First-principles data

amorphous In-Ga-Zn-O (In:Ga:Zn = 5:1:6), O atom (neighbours Zn at 2.02 Å (which has 4 O), In at 2.08 Å (5 O), In at 2.33 Å (4 O), In at 2.36 Å (6 O); 4.62 Å from the defect) at an O vacancy holding one H (charge 0; as H on metal; the missing O was bonded to 3 In and 1 Zn; nearest metals Zn at 1.9 Å, In at 2.5 Å, Zn at 2.6 Å, In at 2.6 Å and In at 2.8 Å) / HSE06 on r2SCAN geometries (remark: a learned potential made the glass; the structure isn't a minimum in HSE06; it may ionize in a larger cell; this form is never the stable one in HSE06) / s contribution to the local spin moment in the PAW sphere: 0.010 electrons / p-projected spin density integrated over the atomic PAW sphere: 0.034 electrons
gas-phase dissociation HfCl4(NHMe2) → HfCl3(NHMe2) + Cl / r2SCAN-D4//ωB97X-D3(BJ) (remark: not checked against measurements) / dissociation energy at 0 K: 5.11 eV
HCN(a) → CN(a) + H(a) on the Al-terminated (110) face of Al3Ta / rev-vdW-DF2 / r(C···H) of the scissile bond in the transition structure: 1.58 angstrom / absolute value of the transition-state imaginary frequency, frozen slab: 745 cm-1 / q_Bader(ads) at the TS: -2.25 e / ΔZPE‡ (forward): -0.14 eV
reaction Rh(C2H4)2(Cp)* → Rh(cyclo[CCHCHCHCH])(C2H4)2* + H* on Rh(211) precovered with 15.7 H per nm², simulation cell of 1.78 nm² in the surface plane / harmonic transition-state theory on RPBE//rev-vdW-DF2 (remark: any barrier to entering the layer is left out; may be too fast, as any rise to the separated fragments isn't counted) / log₁₀ of the reaction probability per gas-surface collision at 300 °C, without blocking by the layer: -15.5